the (21-33) twin boundary in Mg-type Hf was studied in DFT-PBEsol (remark: not checked against measurements; may depend on the cell's size), where its work of separation of the interface equals 3.41 J/m^2. the Σ9 (111)/(-1-15)[1-10] asymmetric tilt grain boundary in rock-salt TiC was studied in RPBE (remark: not checked against measurements), where its work of separation of the interface equals 3.18 J/m^2. the Σ17 (410)[001] symmetric tilt grain boundary in fcc Rh was studied in RPBE (remark: not checked against measurements), where its work of separation of the interface equals 3.05 J/m^2. Within DFT-HSE06, the Σ11 (441)/(-2-25)[1-10] asymmetric tilt grain boundary in diamond-cubic Si (remark: not checked against measurements; may not be converged) is found to have a work of separation of the interface of 2.71 J/m^2. the (332)[1-10] symmetric tilt grain boundary in C11b MoSi2 was studied in DFT-PBEsol (remark: not checked against measurements), where its work of separation of the interface equals 3.40 J/m^2. the Σ57 (445)[1-10] symmetric tilt grain boundary in fcc Cu was studied in DFT-PBEsol (remark: not checked against measurements; a lower structure may exist; the cut leaves faces that lie above the crystal's plain ones; may depend on the cell's size), where its work of separation of the interface equals 3.10 J/m^2. the CsCl-type RuAl(110) / 7.9 N atoms per nm² / CsCl-type RuAl(110) junction (listed from the bottom up, close-packed rows parallel) was studied in DFT-r2SCAN (remark: this method missed its lab check; an idealized interface; it has moments that may be an artifact; a lower structure may exist), where its work of separation W_sep at the weakest plane equals 3.06 J/m^2. the Σ3 (441)/(225)[1-10] asymmetric tilt grain boundary in CsCl-type IrAl was studied in DFT-r2SCAN (remark: not checked against measurements), where its work of separation of the interface equals 3.40 J/m^2. Within RPBE, the hcp Ru(0001) / 7.2 O atoms per nm² / CsCl-type RuAl(110) junction (bottom-up, matched 15:8 in-plane cells, ≤ 2% lattice strain, aligned close-packed directions) (remark: the same calculation in r2SCAN missed its lab check; an idealized interface; the parted faces rebuild; a lower structure may exist) is found to have a work of separation W_sep at the weakest plane of 1.80 J/m^2. (22-43)[1-100] symmetric tilt grain boundary in hcp Ti was studied in DFT-PBEsol (remark: not checked against measurements; the boundary is a wide layer), where its work of separation of the interface equals 3.92 J/m^2. the Σ3 (22-1)/(001)[1-10] asymmetric tilt grain boundary in fcc Ag was studied in DFT-r2SCAN (remark: not checked against measurements), where its work of separation of the interface equals 1.68 J/m^2. Within DFT-r2SCAN, the (10-16) twin interface in TaN (WC type) (remark: not checked against measurements) is found to have a work of separation of the interface of 4.74 J/m^2. the hcp Ru(0001) / hcp Ru(0001) interface with 3.5 O atoms per nm² inserted (written bottom/top, parallel close-packed rows) was studied in RPBE (remark: the same calculation in r2SCAN missed its lab check; an idealized interface; the parted faces rebuild), where its work of separation W_sep at the weakest plane equals 3.44 J/m^2. the Σ73 (11 -3 4)[11-2] symmetric tilt grain boundary in bcc Ta was studied in DFT-r2SCAN (remark: not checked against measurements; a lower structure may exist; may depend on the cell's size), where its work of separation of the interface equals 4.47 J/m^2. Within DFT-PBEsol, the Σ59 (7-13)[11-2] symmetrical tilt grain boundary in face-centered cubic aluminum (remark: not checked against measurements) is found to have a work of separation of the interface of 1.82 J/m^2. Within DFT-r2SCAN, the Σ59 (7-13)[11-2] symmetric tilt grain boundary in fluorite CoSi2 (remark: not checked against measurements; may include another fault beside the boundary; a lower structure may exist) is found to have a work of separation of the interface of 3.15 J/m^2. a Σ = 17 [001] symmetrical tilt boundary on the (530) plane of b.c.c. W was studied in RPBE (remark: not checked against measurements), where its work of separation of the interface equals 4.41 J/m^2. Within DFT-PBEsol, (11-24)[1-100] symmetric tilt grain boundary in hcp Re (remark: not checked against measurements) is found to have a work of separation of the interface of 5.91 J/m^2. the bcc W(110)–fcc Cu(111) heterointerface (interfacial N, Γ = 7 atoms/nm²) (listed bottom to top, common cell with 14:18 surface unit cells, peak strain 1.3%, successive crystals' close-packed directions rotated 6°) was studied in RPBE (remark: the same calculation in r2SCAN missed its lab check; an idealized interface; a lower structure may exist), where its work of separation W_sep at the weakest plane equals 1.16 J/m^2. the fcc Ir(111)/F (6.9 atoms/nm²)/fcc Ir(111) interface (sequence from the lowest layer up, close-packed rows parallel, top and bottom leads aligned) was studied in RPBE (remark: the same calculation in r2SCAN missed its lab check; an idealized interface; a lower structure may exist), where its work of separation W_sep at the weakest plane equals 1.57 J/m^2. Within DFT-r2SCAN, the Σ9 (110) twist grain boundary in bcc Mo (remark: not checked against measurements) is found to have a work of separation of the interface of 4.86 J/m^2. the Σ17 (410)[001] symmetric tilt grain boundary in fluorite NiSi2 was studied in RPBE (remark: not checked against measurements; a lower structure may exist), where its work of separation of the interface equals 1.41 J/m^2. the Σ15 (5-12)[11-2] symmetric tilt grain boundary in CsCl-type NiAl was studied in RPBE (remark: not checked against measurements), where its work of separation of the interface equals 2.76 J/m^2. Within DFT-PBEsol, the (401)[010] symmetrical tilt grain boundary in TiO2 with the rutile structure (remark: not checked against measurements; may depend on the cell's size; a lower structure may exist; the cut leaves faces that lie above the crystal's plain ones; the boundary is a wide layer) is found to have a work of separation of the interface of 1.22 J/m^2. the symmetric Σ19 [-111] (532) tilt boundary of BCC iron was studied in DFT-r2SCAN (remark: not checked against measurements; r2SCAN probably overstates its magnetism; may depend on the cell's size), where its work of separation of the interface equals 4.20 J/m^2. Within DFT-r2SCAN, the (32-52) twin boundary in Mg-type Zr (remark: not checked against measurements; r2SCAN puts another bulk phase lower; a lower structure may exist; the work of separation may be too high; may not be converged; may depend on the cell's size) is found to have a work of separation of the interface of 3.05 J/m^2. Within RPBE, the Σ7 (321)[-111] symmetric tilt grain boundary in rock-salt HfN (remark: not checked against measurements) is found to have a work of separation of the interface of 2.22 J/m^2. Within RPBE, the Σ15 (5-12)[11-2] symmetric tilt grain boundary in L12 Al3Sc (remark: not checked against measurements) is found to have a work of separation of the interface of 1.81 J/m^2. the Σ5 (210)[001] symmetric tilt grain boundary in rock-salt MgO was studied in DFT-HSE06 (remark: not checked against measurements), where its work of separation of the interface equals 1.98 J/m^2. the Σ83 (119)[1-10] symmetric tilt grain boundary in rock-salt TiN was studied in RPBE (remark: not checked against measurements), where its work of separation of the interface equals 1.00 J/m^2. the Σ17 (223)[1-10] symmetric tilt grain boundary in diamond-structure germanium was studied in DFT-r2SCAN (remark: not checked against measurements; a lower structure may exist; may not be converged; may depend on the cell's size), where its work of separation of the interface equals 1.96 J/m^2. the (10-16)[1-210] symmetric tilt grain boundary in hcp Os was studied in RPBE (remark: not checked against measurements), where its work of separation of the interface equals 4.46 J/m^2.